Calculated properties

strontium orthogermanate (P21/c, no. 14) was studied in HSE06 hybrid DFT, where its theoretical least direct gap equals 5.48 eV, its density equals 4.94 g/cm³ and its energy above competing phases equals -43 meV/atom.